| compound | symmetry | system | method | remark | work function Φ [eV] |
|---|---|---|---|---|---|
| Au8Ag3 | - | (100) film, about 13 Å thick ({510} on the underlying cubic axes), with Cu for the outermost Au | GGA-PBEsol | - | 4.8 |
| HfNiGe2(100) surface | #31 | thickness t = 5.8 Å | GGA-PBEsol | - | 4.4 |
| Ag8Ge | - | (100)-oriented film, about 9 Å thick, with zinc in place of the outermost silver | r²SCAN | doubtful | 4.1 |
| HfZrCu6(11-20) surface | #148 | thickness t = 7.4 Å | HSE | - | 4.6 |
| Zr2Co3Al(10-10) surface | #194 | thickness t = 8.7 Å | DFT-LDA | - | 4.0 |
| LaRhPdSbAs | - | (100)-oriented film, ≈9-Å-thick layer with the outermost Rh substituted by Ir, indices in the ordered crystal's lattice basis | HSE03 | - | 4.2 |
| Ca3RhCu(001) surface | #59 | thickness t = 12.9 Å | rev-vdW-DF2 | - | 3.4 |
| FeCoNi2(11-20) surface | #164 | thickness t = 4.9 Å | HSE | doubtful: the run may have ended in a false, metastable or unconverged electronic or spin state | 4.2 |
| moly disilicide | - | (101)-oriented film, about 12 Å thick, with arsenic in place of the outermost silicon | TM | - | 4.7 |
| NiCu3(110) surface | #123 | thickness t = 5.3 Å | GGA-PBEsol | - | 4.9 |
| TiNbMnRu(110) surface | #216 | thickness t = 4.3 Å | r²SCAN | doubtful | 4.3 |
| Sc6As2S(110) surface | #12 | thickness t = 14.1 Å | GGA-PBEsol | - | 3.4 |
| copper disulphide(11-20) surface | #166 | thickness t = 12.7 Å | HSE | - | 5.4 |
| Ag3In | I4/mmm | (100) surface, 4.2 Å film | v2-sregTM | - | 4.3 |
| TiTa(100) surface | #129 | thickness t = 14.7 Å | r²SCAN | - | 3.5 |
| ScRhCoSi2(100) surface | #119 | thickness t = 5.8 Å | GGA-PBEsol | - | 4.5 |
| Ti2AlC(11-20) surface | #160 | thickness t = 6.1 Å | DFT-LDA | - | 3.3 |
| TiVO4 | - | (010) film, about 8 Å thick ({100} on the underlying tetragonal axes), with Se for the outermost O | GGA-PBEsol | - | 4.8 |
| SrRh2B2(010) surface | #70 | thickness t = 4.7 Å | r²SCAN | - | 3.7 |
| CrPd8(100) surface | #139 | thickness t = 8.2 Å | r²SCAN | not the ground state | 4.7 |
| V2WSi2(100) surface | #127 | thickness t = 12.9 Å | r2SCAN+SOC | - | 4.7 |
| Sc2Ge(001) surface | #129 | thickness t = 7.4 Å | vdW-DF3-opt2 | - | 3.5 |
| InAuAs2 | C2/m | (010) surface, 7.4 Å film | optB86b-vdW | - | 4.7 |
| BaIrNiAs2 | I-4m2 | (100) surface, 4.0 Å film | r²SCAN | - | 4.4 |